Calculated properties

Compound, Symmetry, Case, Functional, Remark, Result
α-quartz O2Si, P3221, "Cu at an interstitial site (Cu_i), charge +2, spin 1/2, about C1 symmetry, nucleus: O with 2 Si at 1.63 to 1.67 Å, 2.4 Å from the atom with the most spin", DD-PBE0 on HSE06 geometries, "the sign means little, as η is near 1", quadrupolar coupling constant χ of oxygen-17 -4.89 MHz
alpha-Al2O3, -, "Fe at an interstitial site (Fe_i), charge +3, spin 1/2, about Ci symmetry, nucleus: O with 1 Fe at 1.88 Å and 4 Al at 1.91 to 2.16 Å, 1.88 Å from the atom with the most spin, mean of 2 alike", r2SCAN on HSE06 geometries, -, quadrupolar coupling constant χ of oxygen-17 -2.92 MHz; atomic spin population (Voronoi partitioning) 0.018 electrons